First-principles data

Crystal  Space group  System  Theory  Remark  Result
As4 Cd1 In4 S1(11-23) surface  R3m  -  r2SCAN+rVV10  -  E_surf 0.79 J/m²
B1 N2 Sm1  R-3c  -  r2SCAN  -  formation energy from the elements -1.59 eV atom⁻¹
B31 N32 Ni1  C2  -  r2SCAN+rVV10  -  magnetic moment per atom 0.00 Bohr magnetons per atom
In1 Ni1 Sb1(111) surface  F-43m  -  RPBE  relaxed again to a volume 8% larger than its try's  H adsorption energy (RPBE) 0.17 eV; E_ads of OH (RPBE) 0.34 eV; ΔE_H* − ΔE_OH* from RPBE -0.17 eV
pyrochlore Pr2Sn2O7(110) surface  -  -  r2SCAN  -  E_surf 1.99 J/m²
N1 O2 Ti6(11-22) surface  P-31m  -  r2SCAN  -  E_surf 2.23 J/m²
stannite Cu2CdGeSe4  I-42m  -  HSE06  -  cell volume per atom 23.4 Å3/atom
Ga1 Ir2 O24 Sr7 Ti6  P1  -  r2SCAN  without spin-orbit coupling  theoretical band-gap energy 0.13 eV
AuCu3-type ScPd3(100) surface  -  -  r2SCAN  -  E_surf 1.79 J/m²
Rh2 Sn2 Ti1(0001) surface  P-3m1  -  r2SCAN  -  WF 4.14 eV
scheelite-type HfSiO4  I41/a  -  r2SCAN+rVV10  -  average surface energy of the equilibrium crystal shape 1.81 J/m²; Wulff area fraction of the main facet family 17 %; particle flatness (Wulff model) 1.27; elongation of the Wulff shape 1; sphericity Ψ of the equilibrium particle shape 0.959; energy of formation of a 5 nm nanocrystal -3.317 eV atom⁻¹
As2 Ba1 O6  C2/c  -  r2SCAN  -  bulk modulus B 69 GPa
Au7 Bi1 O32 Sr20  I-42m  -  r2SCANh  -  formation energy from the elements -2.17 eV atom⁻¹
Ga3 K1  I-4m2  -  HSE06  -  theoretical direct band gap 0.66 eV
Ni5 Si2  Cccm  interstitial S atom (S_i)  r2SCAN  -  binding energy of a single interstitial S atom -1.20 eV; relaxation volume of one S interstitial 15.3 Å³; change in total cell magnetisation on addition of one sulfur atom 0.00 μB
rutile SnO2  P42/mnm  interstitial Mn  r2SCAN, against HSE06's band edges  -  deepest defect transition level, from the nearer of the VBM and CBM 0.96 eV